Simulation summary

| Crystal | Space group | Theory | Result |
|---|---|---|---|
| ZrVRu2 | No. 123 | HSE06 | softest optical mode frequency at q = 0 (negative if unstable) 122.2 cm^-1 |
| Zr2S | No. 194 | mBEEF | mean atomic volume 20 A^3/atom |